First-principles data

Crystal; Symmetry; System; Functional; Remark; Result; expt.
Ti₂WB₂C₂; R-3m, rhombohedral; -; linear response in r²SCAN; -; electron-phonon coupling constant 0.54; -
Bi₃Te; P-3m1, trigonal; -; r²SCAN+rVV10; -; "maximum local magnetic moment 0.37 Bohr magnetons; μ_0M_s 0.00 T; spin polarization ratio at the Fermi energy (absolute value) 0.00 %"; -
Cs4KSiBiAs2; P21/m; temperature: 300; DFT (r2SCAN); -; "κL along the highest-κ direction at room temperature (r2SCAN, BTE) 0.33 W m⁻¹ K⁻¹; κL (avg., isotopically pure, 300 K, r2SCAN-BTE) 0.25 W m⁻¹ K⁻¹; four-phonon (4ph) share of scattering among the phonons responsible for heat transport at room temperature from the Peierls–Boltzmann equation in r2SCAN 20.0 %; Λ at κ_cum/κL = 0.5 (r2SCAN phonon BTE, 300 K) 7.3 nm; BTE-calculated LTC along the a axis at room temperature using r2SCAN 0.18 W m⁻¹ K⁻¹; component of the lattice thermal conductivity tensor along b at room temperature (DFT-r2SCAN, BTE) 0.33 W m⁻¹ K⁻¹"; -
Ga2OF4; Cc; (11-1) surface; DFT-PBEsol; -; surface formation energy 0.6 J/m^2; -
MgTi₄B₄N₃; P-3m1, trigonal; spin-orbit: if heavy; DFT (r2SCAN); -; ρ(300 K) for 8 nm × 8 nm wire (r2SCAN, SOC-corrected where applicable) 70.3 micro-ohm cm; -
Po₅Te₄I; C2/m, monoclinic; -; r²SCAN+rVV10, from the Fermi surface; -; average unscreened plasma frequency 4.54 eV; -
Li₃Cu₃Ag; P-6m2, hexagonal; -; DFT (r2SCAN); -; "shear modulus G 28 GPa; Young's modulus E 73 GPa"; -
Li₂MgTa₂Nb₂O₈; P2/m, monoclinic; temperature: 300, grain: 20; DFT (r2SCAN); -; lattice thermal conductivity κL in the c direction at room temperature from the phonon BTE with the r2SCAN functional 5.23 W m⁻¹ K⁻¹; -
Er₄HfAs₂Se₂S; Immm, orthorhombic; -; r²SCAN+rVV10; -; "theoretical density 9.12 g/cm3; energy relative to competing phases 84 meV per atom; density of states at the Fermi level 0.38 per eV per atom"; -
CdTe3; C2/c; -; r²SCAN+rVV10; -; computed E_gap 0.3 eV; -
(110)-oriented RuSi₂ surface; Cmce, orthorhombic; -; DFT (r2SCAN); -; surface formation energy 1.6 J/m^2; -
monoclinic ScOF; P21/c; -; DFT (r2SCAN); -; net spin moment 0.0 Bohr magnetons per atom; -
Tb₂Fe₃Al; P6₃/mmc, hexagonal; double counting: fixed, bands: r2scan, kelvin: 600; r²SCAN+DMFT at 600 K with a fixed double counting, paramagnetic, with an assumed rate for phonons; -; electrical resistivity at 600 K from dynamical mean-field theory 136 micro-ohm cm; -
MgNiO₂; R-3m, rhombohedral; temperature: 300, mass of: Mg, mass: 58.7; Boltzmann equation in r²SCAN+U, with Mg's mass set to 58.7; -; "average frequency-normalised phonon broadening at room temperature from Boltzmann transport in r2SCAN+U with a modified mass for one element 1.68 %; coherence fraction κC/κL at room temperature (r2SCAN+U, BTE, one element's mass changed) 0.99 %; ratio of four-phonon to total scattering for heat-transporting modes at room temperature in an r2SCAN+U BTE calculation with the mass of one atomic species altered 5.6 %; phonon mean free path at 50% cumulative lattice thermal conductivity at room temperature (BTE, r2SCAN+U, one element's mass changed) 75.2 nm"; -
Ba2YGaO5; P21/c; (101) surface; DFT (r2SCAN); -; surface formation energy 1.2 J/m^2; -
half-Heusler ScNiBi; F-43m; temperature: 300, bands: hse06, carriers: holes, doping: 19; strained cells' levels (r²SCAN, without spin-orbit coupling); -; deformation potential constant for holes 1.9 eV; -
Sm11Rh4Hg9; Cmmm; (230) surface; DFT (r2SCAN); -; electron work function 3.4 eV; -
BaCO₃; R3m, rhombohedral; -; hybrid DFT (HSE06); -; static relative permittivity 8; BaCO3 (phase not stated): static permittivity 8.53 (291 K, at 0.2 MHz)
Cd₁₇Ge₂Te₁₇; Pmm2, orthorhombic; -; r²SCAN+rVV10; -; "shear modulus G 14 GPa; Young's modulus E 38 GPa"; -
(102)-oriented BiTeF surface; P4/nmm, tetragonal; -; DFT (r2SCAN); perhaps lowered by a distortion; surface formation energy 0.2 J/m^2; -
CuAl4As3Te2; I-4m2; -; DFT (r2SCAN); -; incompressibility 68 GPa; -
Cu2Ag6Zn3Si2; Pmma; -; DFT (r2SCAN); -; incompressibility 105 GPa; -
Sr2CaGe2N2; P21/m; -; Boltzmann transport at a constant relaxation time (r²SCAN's bands fitted to HSE06's, with spin-orbit coupling); -; "S (undoped, T = 300 K) -2 μV K⁻¹; transport effective mass of electrons for n = 10²⁰ cm⁻³ at room temperature 1.20 mₑ; n-type Seebeck coefficient S (CRTA, n = 10²⁰ cm⁻³, T = 300 K) -2 μV K⁻¹; hole m*_cond at p = 10²⁰ cm⁻³ and 300 K 2.40 mₑ; Seebeck coefficient at room temperature and a hole concentration of 10²⁰ cm⁻³ in the constant relaxation time approximation -2 μV K⁻¹"; -
PbSnGeTe3; Cm; -; r²SCAN+rVV10; -; E_f -0.3 eV/atom; -